crystal & symmetry & case & method & remark & substitution energy E_sub [eV] \\
\hline
ordered W0.5Mo0.5SSe & - & As substituting for S (next to 2 Mo and 1 W) in a sheet, 1 of 12 replaced & vdW-DF-cx & doubtful: it includes the strain energy of another functional's geometry & 2.5 \\
Cs2TaSBr5 & I4mm & I substituting for Br (site 2 of 2), 1 of 20 replaced & BLYP & - & 0.6 \\
Ti2FePt & P4/mmm & Ta substituting for Ti, 1 in 16 & r²SCAN & - & 0.7 \\
strontium magnesium germanide SrMg6Ge2 & P4/mmm & Zn substituting for Ge, 1 of 8 replaced & HSE & doubtful & 0.6 \\
D019 WIr3 & - & Zr substituting for W, 1 of 6 replaced & GGA-PBEsol & - & -1.7 \\
C40 CrSi2 & P6222 & Zn substituting for Si, 1 in 18 & GGA-PBEsol & doubtful & 1.1 \\
ordered In0.2Ga0.8N & Cm & Si substituting for Ga (site 3 of 4), 1 of 12 replaced & DFT-LDA & doubtful: it includes the strain energy of another functional's geometry & -0.6 \\
BiGaTeO6 & P312 & Al substituting for Ga, 1 of 6 replaced & PET-MAD-S 1.6 (machine-learned potential) & - & -3.1 \\
Ta-Ag compound Ta8Ag & I4/mmm & Cd substituting for Ag, 1 of 5 replaced & GGA-PBEsol & - & 0.1 \\
ordered GaAs0.5Sb0.5 & P3m1 & Al substituting for Ga (next to 4 Sb), 1 of 16 replaced & GGA-PBEsol & - & 0.1 \\
ordered Zr0.8Ti0.2C & C2/m & Hf substituting for Zr (site 1 of 2), 1 of 12 replaced & MS-B86bl & doubtful: it includes the strain energy of another functional's geometry & -0.1 \\
ordered W0.5Mo0.5SeTe & Pmm2 & Sb substituting for Te (next to 3 W), 1 of 8 replaced & HSE06+D3(BJ) & doubtful: it includes the strain energy of another functional's geometry & 1.6 \\
Sc2Rh5CuB2 & P4/mbm & Ni substituting for Cu, 1 in 4 & r2SCAN+rVV10 & - & 0.4 \\
CsAgTeS3 & P21/c & Pb substituting for Ag, 1 in 4 & r²SCAN & doubtful & 0.6 \\
ordered Sn0.0625Ge0.75Si0.1875 & Pm & Al substituting for Ge (site 12 of 12), 1 of 24 replaced & PET-OMat-S (machine-learned potential) & - & 0.4 \\
weberite-type MgAg2GaF7 & - & O substituting for F (next to 1 Ga), 1 of 28 replaced & HSE & - & 3.1 \\
Ti5Al2C2N & R-3m & Nb substituting for Ti (next to 3 C), 1 of 20 replaced & SOGGA & doubtful: it includes the strain energy of another functional's geometry & 0.3 \\
nickel hafnium germanide Ni6HfGe4 & P-6m2 & Au substituting for Ni (11-fold site), 1 of 18 replaced & GGA-PBEsol & - & 1.2 \\
Nb-Ru-Ni compound NbRu2Ni & P4/mmm & Ti substituting for Nb, 1 of 8 replaced & PET-OMAD-S (machine-learned potential) & - & -0.4 \\
CsMgTlCl6 & P312 & Se substituting for Cl, 1 in 18 & MACE-MPA-0+D3(BJ) (machine-learned potential) & - & 2.3 \\
Pd2Cu3 & C2/m & Li substituting for Pd, 1 in 12 & GGA-PBEsol & - & -0.3 \\
Sr-Tl compound Sr5Tl3 & Fmmm & Ga substituting for Tl (10-fold site), 1 of 12 replaced & r²SCAN & - & 0.4 \\
Ba-Al compound Ba7Al13 & P-3m1 & Sr substituting for Ba (site 2 of 4), 1 of 14 replaced & GGA-PBEsol & - & 0.0 \\
Ag2ZnSnS3Te & P1 & Bi substituting for Te, 1 of 5 replaced & WC & doubtful: it includes the strain energy of another functional's geometry & 0.8 \\
Nb-Au compound NbAu2 & P6/mmm & Ge substituting for Nb, 1 of 9 replaced & r²SCAN & doubtful & 1.6 \\
epsilon-FeSi & - & Ru substituting for Si, 1 of 16 replaced & r2SCAN+rVV10 & doubtful: the cells may be in different spin or electronic states, so their differences needn't come from the stated change & 2.0 \\
BaScAgS2Se & Cmcm & Mg substituting for Ag, 1 of 6 replaced & r2SCAN+rVV10 & doubtful & -1.4 \\
delafossite ScCuO2 & R-3m & Ca substituting for Sc, 1 of 7 replaced & r2SCAN+D3(BJ) & - & 2.7 \\
ordered Mg0.25Cd0.5Zn0.25Te & P1 & Ag substituting for Mg, 1 of 4 replaced & PET-OMat-S+D3(BJ) (machine-learned potential) & - & 1.8 \\
beta-MoB2 & R-3m & Sn substituting for Mo, 1 in 8 & GGA-PBEsol & - & 5.2 \\
Ca-Cu compound Ca4Cu & P-1 & Li substituting for Cu, 1 of 6 replaced & GGA-PBEsol & - & 0.4 \\
wurtz-stannite Ag2CdSiS4 & - & Cu substituting for Cd, 1 of 4 replaced & SCAN+rVV10 & doubtful: it includes the strain energy of another functional's geometry & 1.4 \\